{"formula": "Pt₄CuSn", "sg": "C2/m, no. 12", "case": "(100) face, 6.6 Å thin film", "xc": "DFT-HSE06", "calculated energy gap [eV]": 0.00}